DFT results

Q: What does B2GP-PLYP-D3(BJ)//ωB97X-D3(BJ) give for gaseous FeOF2 (name: difluorooxoiron) (remark: not checked against measurements; spin-contaminated; an electronic state is unsure)?
A: The VIE is 11.71 eV and the vertical EA is 3.76 eV.

Task: estimate the PBE0-D3(BJ)//ωB97X-D3(BJ) result for gaseous CdF2 (name: cadmium difluoride).
Answer: VIE 12.58 eV

Task: estimate the r2SCAN-D4//ωB97X-D3(BJ) result for gaseous LaI3 (name: lanthanum triiodide).
Answer: VIE 8.88 eV

Q: What does CCSD(T)//ωB97X-D3(BJ) give for gaseous H2Se (name: hydrogen selenide)?
A: The VIE is 9.80 eV.

Q: What does ωB97M-V//ωB97X-D3(BJ) give for gaseous SnH2(NMe3) (name: dihydrido(trimethylamine)tin) (remark: not checked against measurements)?
A: The VIE is 7.47 eV, the adiabatic ionisation energy is 6.99 eV, the adiabatic electron affinity for forming the anion as weakly bound fragments is 0.29 eV and the VDE (fragmented anion, loosely held together) is 1.29 eV.

Q: What does r2SCAN-D4//ωB97X-D3(BJ) give for gaseous Ni(CO)2(thf) (name: dicarbonyl(tetrahydrofuran)nickel) (remark: not checked against measurements; the double hybrid and the other functionals disagree)?
A: The VIE is 7.48 eV, the adiabatic ionisation energy is 7.02 eV, the adiabatic electron affinity for forming the anion as weakly bound fragments is 0.17 eV and the VDE (fragmented anion, loosely held together) is 1.20 eV.

Task: estimate the PBE0-D3(BJ)//ωB97X-D3(BJ) result for gaseous NbOBr3 (name: tribromooxoniobium) (remark: not checked against measurements).
Answer: VIE 10.65 eV, adiabatic ionisation energy 10.56 eV, vertical EA 1.86 eV, EA (adiabatic) 2.35 eV and first VDE of the corresponding monoanion 2.72 eV

Task: estimate the B2GP-PLYP-D3(BJ)//ωB97X-D3(BJ) result for gaseous SnMe3Et (name: ethyltrimethyltin) (remark: not checked against measurements).
Answer: VIE 9.09 eV and adiabatic ionisation energy 8.09 eV